crystal & space group & system & method & remark & barrier to splitting gaseous N2 in r2SCAN [eV] & barrier to splitting adsorbed N2 in r2SCAN [eV] & transition-state energy for splitting N2 in r2SCAN [eV] & energy of N2's fragments side by side in r2SCAN [eV] \\
\hline
TiMoCo$_2$Si$_2$ & #31 & (120) slab & r2SCAN & on (120), next to Co, Mo, Si and Ti & 0.10 & 1.21 & 0.10 & -1.36 \\